First-principles data

At the HISS level, a (101) slab of RhSn2 [I4/mcm] (thickness t = 10.6 Å) shows a density of states within about 0.2 eV of the Fermi energy of 0.434 states/eV per atom.

At the mBEEF level, Hf3Zr4CN6 [P1] shows a density of states within about 0.4 eV of the Fermi energy of 0.289 states/eV per atom.

At the r2SCAN+SOC level, a neutral zirconium vacancy defect (Vac_Zr) in ZrAgCu [P-6m2] (36-atom supercell, referenced to the pure elements) (remark: doubtful: it includes the strain energy of another functional's geometry) shows a defect formation enthalpy ΔH_f of 2.35 eV.

According to GGA-PBEsol, a neutral indium vacancy defect (Vac_In) in InGa3P3Sb [Pmm2] (32-atom supercell, referenced to the pure elements) has a defect formation enthalpy ΔH_f of 1.27 eV.

According to r²SCAN, a neutral rhodium vacancy defect (Vac_Rh) in HfRh2Al5 [I4/mmm] (supercell of 40 atoms) has a mean radial displacement of the defect's first coordination shell (positive outward) of -0.034 Å and a largest atomic shift in the host crystal of 0.126 Å.

According to r2SCAN+D3(BJ)-ATM+SOC, the (101) surface of AuGaSe2 [I-42m] (5.1 Å film) (remark: doubtful: it includes the strain energy of another functional's geometry) has a specific surface energy of 0.37 J/m^2.

According to r²SCAN, a (100) slab of TaSiP [P4/nmm] (thickness t = 8.5 Å) has a density of states within about 0.2 eV of the Fermi energy of 0.388 states/eV per atom.

At the GGA-PBEsol level, HfW2TiO8 [Imm2] (remark: without LO-TO splitting) shows a highest optical phonon frequency at Γ of 751 cm^-1.

According to BEEF-vdW, Co2AlSi [Fm-3m] has a density of states within about 0.2 eV of the Fermi energy of 0.312 states/eV per atom, an average v_F of 5.637 10⁵ m/s, a spin polarization near E_F of 51.45 % and a maximum site-projected spin moment of 0.606 μB.

At the HSE level, the (100) surface of Ti4VBi2 [I4/mcm] (10.4 Å film) shows a computed band gap of 0.00 eV.

At the HSE level, a neutral O vacancy (site 2 of 8) in MgGeNb2O8 [Cm] (36-atom cell, from the pure elements) shows a defect formation enthalpy ΔH_f of 5.27 eV.

According to r²SCAN, a lead dopant on a silver site (Pb_Ag) in Y2PdAg [Fm-3m] (Pb doping level: 25%) has an a-axis lattice constant of 7.180 Å, a mean dopant-site bond length (CN = 8) of 3.166 Å and a relative change in mean atomic volume of 2.746 %.

According to r²SCAN, neutral antimony on the aluminum site (Sb_Al) (next to 1 As and 3 Sb) in Ga3Al3AsSb5 [Pm] (24-atom supercell, referenced to the pure elements) (remark: doubtful) has a defect formation enthalpy ΔH_f of 2.24 eV.

At the HSE level, Ti2PdNiSi4 [Pm] shows a density of states within about 0.4 eV of the Fermi energy of 0.303 states/eV per atom.

According to r²SCAN, the (010) surface of RhSbO4 [P21/c] (9.2 Å film) has a conduction band minimum below the vacuum level of 5.74 eV.

According to PET-OMat-S (machine-learned potential), a (10-10) slab of β-sodium azide (thickness t = 7.4 Å) has a specific surface energy of 0.40 J/m^2.